Calculated properties

WC gives CoNi$_3$Si$_8$ [Cmmm] an electronic density of states near the Fermi level (within about 0.4 eV) of 0.210 states/eV per atom.
DFT-r2SCAN predicts that ThB$_6$ [Pm$\bar{3}$m] (ε$_{biax}$ = +1.6% in the (001) plane, all other strains zero) has an average nearest-neighbor distance of 1.844 Å, a shortest B nearest-neighbour distance of 1.628 Å and a maximum first-shell bond length around boron of 1.784 Å.
DFT (LDA) predicts that GaS [R$\bar{3}$m] has a Voigt–Reuss–Hill shear modulus of 23.96 GPa, a Hill-averaged Young's modulus of 59.19 GPa, an elastic stiffness c11 of 114.3 GPa, an elastic stiffness c12 of 30.79 GPa and an elastic stiffness c13 of 12.38 GPa.
DFT-PBE gives ordered Ba$_{0.5}$Sr$_{0.5}$TiO$_3$ [Pm] ((001)-plane biaxial strain: -1.2%) a CBM effective mass of 0.74 m₀.
DFT-HSE06 gives Ca$_6$MnN$_5$ [P6$_3$/mcm] (FM ordering) a maximum local spin moment of 2.023 μB.
PET-OMAD-S+D3(BJ) (machine-learned potential) gives HfSSe [P3m1] a formation energy from the elements of -1.51 eV per atom.
DFT-PBEsol predicts that NaI [Fm-3m] has a Voigt–Reuss–Hill shear modulus of 9.34 GPa, a Hill-averaged Young's modulus of 23.77 GPa, an elastic stiffness c11 of 36.97 GPa, an elastic stiffness c12 of 7.62 GPa and an elastic stiffness c44 of 6.85 GPa. When it is measured, the shear modulus is 8.59 GPa (NaCl structure, polycrystal, 298 K, Voigt-Reuss-Hill average of single-crystal constants, from single-crystal elastic constants), the Young's modulus is 22 GPa, the C11 is 30.2 GPa (rocksalt), the C12 is 9 GPa (single crystal) and the C44 is 7.37 GPa (single crystal, 293 K, ultrasonic).
PBE+D3(BJ) predicts that WZrS4 [P-3m1] has an elastic stiffness c33 of 56.51 GPa, an elastic stiffness c44 of 7.77 GPa and a Hill-averaged Poisson ratio of 0.296.
DFT-PBE gives ordered In$_{0.75}$Ga$_{0.25}$Sb [Cm] (remark: without LO-TO splitting) a top zone-centre optical mode of 185 cm^-1.
optB88-vdW gives ordered GeS$_{0.25}$Se$_{0.25}$Te$_{0.5}$ [Pm] ((001)-plane biaxial strain: -1.6%) a computed smallest direct gap of 0.575 eV.
MACE-MPA-0 (machine-learned potential) predicts that Ga3AlN4 [Pm] (at 20 GPa) has a volume per atom of 10.4 Å^3/atom.
DFT-PBE gives Ca$_3$ZnO$_4$ [Pm$\bar{3}$m] (remark: without LO-TO splitting) a top zone-centre optical mode of 395 cm^-1.
PET-OMat-S (machine-learned potential) predicts that Mo$_3$RuNi$_2$Si$_3$ [P3m1] has a formation energy from the elements of -0.03 eV per atom.
DFT-PBEsol predicts that NaFeO2 [C2/m] (-1% biaxial strain in the (001) plane) has an a-axis lattice constant of 5.276 Å, a c of 5.609 Å, a mass per unit volume of 4.492 g cm⁻³, an average nearest-neighbor distance of 2.081 Å, a shortest O nearest-neighbour distance of 1.994 Å and a maximum first-shell bond length around oxygen of 2.085 Å. Experimentally, unstrained NaFeO2 (phase not stated) has a density of 4.05 g/cm³.
DFT-PBEsol predicts that MoSi$_3$C$_4$ [P3m1] has an electronic density of states near the Fermi level (within about 0.2 eV) of 0.260 states/eV per atom.
Stillinger-Weber (force field) gives ordered Hg$_{0.5}$Zn$_{0.5}$Se [P3m1] ((0001)-plane biaxial strain: -0.5%) a volume per atom of 25.1 Å^3/atom.
PET-OMat-S (machine-learned potential) gives Mn$_2$Co$_3$Pt$_3$ [Pmm2] (remark: without LO-TO splitting) a top zone-centre optical mode of 248 cm^-1.
DFT-PBE predicts that ZrMn$_6$Al$_3$As$_3$ [P$\bar{6}$m2] (remark: doubtful: it includes the strain energy of another functional's geometry) has a formation energy from the elements of -0.32 eV per atom.
PET-MAD-S 1.6 (machine-learned potential) gives Ti2Nb3Mo3 [Pmm2] (+1.2% biaxial strain in the (010) plane) an energy relative to the unstrained structure of 2.497 meV per atom and a mean in-plane stress (negative in compression) of 1.920 GPa.
DFT-PBE gives WNbVSi$_6$ [P2] (-0.8% [001] uniaxial strain) an electronic density of states near the Fermi level (within about 0.2 eV) of 0.384 states/eV per atom, an energy relative to the unstrained structure of 1.032 meV per atom and a uniaxial stress σ (positive in tension) of -2.792 GPa.
rev-vdW-DF2 predicts that HfZr$_2$Se$_6$ [C2/m] (+1.6% [100] uniaxial strain) (remark: doubtful: the gap is so narrow that the bands may be crossed or inverted) has a computed electronic band gap of 0.08 eV.
DFT-PBEsol gives In2GaAs3 [I-4m2] a volume per atom of 26.3 Å^3/atom.
PET-OMat-S (machine-learned potential) predicts that LaPrZn6Si4 [P6/mmm] (+1.2% biaxial strain in the (0001) plane) has an energy relative to the unstrained structure of 2.173 meV per atom and a mean in-plane stress (negative in compression) of 1.562 GPa.
DFT-r2SCAN predicts that La$_2$LuAl$_3$O$_9$ [Cmmm] (external pressure of 6 GPa) has a volume per atom of 10.2 Å^3/atom.